DFT results

Crystal, System, Method, Remark, Result
MoOCl4 adsorbed on amorphous SiO2 with 4.1 OH per nm², "coverage 0.69 per nm², intact", RPBE-D3//r²SCAN+rVV10, "the same calculation in r2SCAN+rVV10 missed its lab check; one small patch, and a learned potential made the glass; the surface is metastable, as it has a lower form", "E_slab+ads − E_slab − E_ads,free -0.77 eV"
"BuNH2 adsorbed on bare θ-TaN(0001), ending in Ta", "coverage 1.12 per nm², intact", rev-vdW-DF2, "the same calculation in r2SCAN+rVV10 missed its lab check; the surface is metastable, as it has a lower form", "E_slab+ads − E_slab − E_ads,free -1.57 eV"
Hf(NMe2)4 adsorbed on bare GaAs(110), "molecular adsorption, coverage 0.74 nm⁻²", RPBE-D3//r²SCAN+rVV10, the same calculation in r2SCAN+rVV10 missed its lab check, "E_slab+ads − E_slab − E_ads,free -1.34 eV"
"pyridine adsorbed on TiN(111), with a full layer of O in the places of the next N", "molecular adsorption, coverage 1.08 nm⁻²", r²SCAN+rVV10, not checked against measurements; an idealized termination; a bond of the surface opens, "E_slab+ads − E_slab − E_ads,free -0.89 eV"
adsorbed AlCl on Rh(111), -, RPBE//rev-vdW-DF2, the same calculation in rev-vdW-DF2 missed its lab check, "chemisorption or physisorption energy (negative if bound) -2.87 eV; formation energy (reference species: Al(s), HCl(g), H₂(g)) -2.53 eV"
"Si(NCO)4 adsorbed on hydroxylated α-Al2O3(0001), with 15.3 bridging OH per nm²", "coverage 0.73 per nm², intact", HSE06-D3//r²SCAN+rVV10, not checked against measurements, "E_slab+ads − E_slab − E_ads,free -1.04 eV"
adsorbed HCOOH on Mo(321), -, optB88-vdW//rev-vdW-DF2, the same calculation in rev-vdW-DF2 missed its lab check, "chemisorption or physisorption energy (negative if bound) -1.76 eV; formation energy relative to H₂O(g), CH₄(g) and H₂(g) 0.14 eV"
H₂O on the (111) face of fluorinated bixbyite Y₂O₃ with 9.3 F/nm², "molecular adsorption, coverage 0.52 nm⁻²", rev-vdW-DF2//r²SCAN+rVV10, not checked against measurements; one of several forms of this termination, "E_slab+ads − E_slab − E_ads,free -0.77 eV"
MeCpH adsorbed on Al/Sc-terminated Al3Sc(111), MeCpH: 1-methylcyclopentadiene, optB88-vdW//rev-vdW-DF2, the same calculation in rev-vdW-DF2 missed its lab check, chemisorption or physisorption energy (negative if bound) -1.24 eV; formation energy relative to CH₄(g) and H₂(g) 5.20 eV
"O₃ adsorbate on the (010) face of fluorinated β-Ga₂O₃, 2.9 terminal F/nm² and 8.7 bridging F/nm²", "molecular adsorption, coverage 0.73 nm⁻²", ωB97M-V//r²SCAN+rVV10, "not checked against measurements; the surface is metastable, as it has a lower form", "E_slab+ads − E_slab − E_ads,free -0.73 eV"
CF₃ adsorbate on non-crystalline HfO₂ with an areal density of 6.7 OH groups per nm², "molecular adsorption, coverage 0.84 nm⁻²", ωB97M-V//r²SCAN+rVV10, "not checked against measurements; one small patch, and a learned potential made the glass", "E_slab+ads − E_slab − E_ads,free -0.43 eV"
AlH(N(CH₃)₂)2/CoAl(110) (Al/Co-terminated), -, optB88-vdW//rev-vdW-DF2, "the same calculation in rev-vdW-DF2 missed its lab check; some starts fell apart, so it may be short-lived", "chemisorption or physisorption energy (negative if bound) -3.28 eV; E_f (vs. Al(s), CH₄(g), NH₃(g), H₂(g)) 0.10 eV"
hexafluorobutadiene adsorbed on bare monoclinic ZrO2(-111), "coverage 0.75 per nm², intact", RPBE-D3//r²SCAN+rVV10, "not checked against measurements; at best metastable, as a reacted form is lower in r2SCAN+rVV10", "E_slab+ads − E_slab − E_ads,free -0.88 eV"
"SiH2(NHtBu)2 adsorbed on hydroxylated hexagonal La2O3(0001), with 10.0 OH per nm²", "molecular adsorption, coverage 0.83 nm⁻²", HSE06-D3//r²SCAN+rVV10, "not checked against measurements; one of several forms of this termination; the surface is metastable, as it has a lower form; a bond of the surface opens", "E_slab+ads − E_slab − E_ads,free -1.55 eV"
RuO₄ on pristine rutile-type TiO₂(110), "molecular adsorption, coverage 0.87 nm⁻²", RPBE-D3//r²SCAN+rVV10, not checked against measurements; depends on the slab's thickness, "E_slab+ads − E_slab − E_ads,free -0.89 eV"
"GaMe3 adsorbed on Si(111), with one CH3 on each top Si atom", "molecular adsorption, coverage 0.87 nm⁻²", r²SCAN+rVV10, not checked against measurements, "E_slab+ads − E_slab − E_ads,free -0.44 eV"